With DFT-PBEsol, we obtain for C diffusion along the Σ7 (21-30)[0001] symmetric tilt grain boundary in hcp Ru (remark: the same calculation in r2SCAN missed its lab check) a segregation energy relative to the most stable site in bulk Ru (negative = favourable) of -1.30 eV.